According to HSE06 hybrid DFT, SrCuSn3 intermetallic (space group I4mm) has a density of states within about 0.2 eV of the Fermi level of 0.261 states/eV per atom.
At the HISS level, Zn5SnSi (space group P4/mmm) shows a density of states within about 0.2 eV of the Fermi level of 0.242 states/eV per atom.
At the r2SCAN meta-GGA level, CaPd3B (space group P4mm) (+1.5% shear strain between [001] and [110]) shows a density of states within about 0.2 eV of the Fermi level of 0.340 states/eV per atom, an energy relative to the unstrained cell of 0.143 meV/atom and a shear stress of 0.186 GPa.
According to DFT (PBEsol), Ta2O3 (space group C2/c) has a density of states within about 0.2 eV of the Fermi level of 0.220 states/eV per atom, a shear modulus (Hill average) of 113.8 GPa, a Young's modulus (Hill average) of 295.9 GPa, a Poisson's ratio (Hill average) of 0.300, a longitudinal speed of sound in a polycrystal of 5.714 km/s and a transverse speed of sound in a polycrystal of 3.052 km/s.
At the WC level, La2RhAu (space group R3m) shows a density of states within about 0.2 eV of the Fermi level of 0.563 states/eV per atom and a mean Fermi velocity of 3.303 10⁵ m/s.
At the DFT (PBEsol) level, NbCoMo4 intermetallic (space group Cmmm) (on the lattice of NbWMo4) shows a density of states within about 0.2 eV of the Fermi level of 1.056 states/eV per atom, a spin polarisation near the Fermi level of 12.16 % and a largest spin moment on one atom of 1.488 μB.
At the DFT (PBEsol) level, WNb3C4 (tungsten niobium carbide) (space group P-6m2) shows a density of states within about 0.2 eV of the Fermi level of 0.718 states/eV per atom.
According to DFT (PBEsol), PbTe2 (space group I4/mcm) has a density of states within about 0.2 eV of the Fermi level of 0.169 states/eV per atom.
At the HSE03+SOC level, Ti3HfCN2 (space group Imm2) shows a density of states within about 0.2 eV of the Fermi level of 0.514 states/eV per atom.
According to OFR2, Mo4WRu (space group P4/mmm) has a density of states within about 0.2 eV of the Fermi level of 0.986 states/eV per atom.
According to optB88-vdW, A15 IrCr3 has a density of states within about 0.2 eV of the Fermi level of 1.574 states/eV per atom.
According to TASK, Ba2Rh2Zn (space group R-3m) (remark: doubtful) has a density of states within about 0.2 eV of the Fermi level of 0.502 states/eV per atom.
At the r2SCAN meta-GGA level, Mg2Sc2Au2AgZn (space group P-4m2) shows a density of states within about 0.2 eV of the Fermi level of 0.525 states/eV per atom.
At the HSEsol level, HfZrVN2 (space group R3m) (on the lattice of HfZrNbN2) shows a density of states within about 0.2 eV of the Fermi level of 0.389 states/eV per atom.
At the HSE06 hybrid DFT level, NiCuAl2 intermetallic (space group P-6m2) shows a density of states within about 0.2 eV of the Fermi level of 0.258 states/eV per atom, a mean Fermi velocity of 9.015 10⁵ m/s, a shear modulus (Hill average) of 65.65 GPa, a Young's modulus (Hill average) of 168.1 GPa, an elastic constant C11 of 187.6 GPa and an elastic constant C12 of 87.24 GPa.
At the EV93 level, HfCuIn intermetallic (space group Immm) shows a density of states within about 0.2 eV of the Fermi level of 0.714 states/eV per atom.
According to r2SCAN meta-GGA, V2PdCu (space group P4/mmm) (on the lattice of V2NiCu) has a density of states within about 0.2 eV of the Fermi level of 0.893 states/eV per atom, a mean Fermi velocity of 3.741 10⁵ m/s, a Drude plasma energy (mean over directions) of 5.838 eV, a Drude plasma energy (in the basal plane) of 6.355 eV, a Drude plasma energy (along c) of 4.633 eV and a resistivity times mean free path, ρλ (mean over directions) of 6.572 10⁻¹⁶ Ω m².
At the r2SCAN meta-GGA level, LuNi4Al (space group F-43m) shows a density of states within about 0.2 eV of the Fermi level of 0.737 states/eV per atom, a Drude plasma energy (mean over directions) of 3.821 eV and a resistivity times mean free path, ρλ (mean over directions) of 10.53 10⁻¹⁶ Ω m².
According to TM, Mg2NiAu3 (space group R-3m) has a density of states within about 0.2 eV of the Fermi level of 0.505 states/eV per atom.
According to r2SCAN meta-GGA, Al3InN2Sb2 (space group Cm) has a density of states within about 0.2 eV of the Fermi level of 0.214 states/eV per atom.
At the r2SCAN meta-GGA level, RbIrS2 (rubidium iridium sulfide) (space group R-3m) shows a density of states within about 0.2 eV of the Fermi level of 0.299 states/eV per atom and a mean Fermi velocity of 2.441 10⁵ m/s.
According to LDA (VWN), NiZn2Si (nickel zinc silicide) (space group I4/mmm) has a density of states within about 0.2 eV of the Fermi level of 0.384 states/eV per atom and a mean Fermi velocity of 7.175 10⁵ m/s.
At the DFT (PBEsol) level, ZrIrAgIn intermetallic (space group F-43m) (on the lattice of ZrIrCuIn) shows a density of states within about 0.2 eV of the Fermi level of 0.687 states/eV per atom and a mean Fermi velocity of 3.791 10⁵ m/s.
According to r²SCAN-L, ZrCuSn intermetallic (space group P63mc) has a density of states within about 0.2 eV of the Fermi level of 0.376 states/eV per atom.